{"compound": "amorphous SiO2 with 4.1 OH per nm²", "system": "etch step (*O)3SiF + CF2(g) → (*O)2SiF-CF2-*O (CF2 inserting into the Si-O back bond), at a site with one Si that starts bonded to F at 1.58, O at 1.60, O at 1.61 and O at 1.63 Å, whose 1.60 Å bond breaks, 1.45 nm² cell", "method": "HSE06-D3(BJ)//r²SCAN+rVV10", "remark": "not checked against measurements; one patch of a glass that a learned potential made; one site of one small amorphous model; the reference surface relaxed to a lower form; the surface is metastable, as it has a lower form", "energy of adsorption before reaction (negative = favourable) [eV]": -0.13, "reaction energy from separated reactants to product [eV]": -0.44, "relative energy of the product at the best site found (separated reactants as zero) [eV]": -1.59}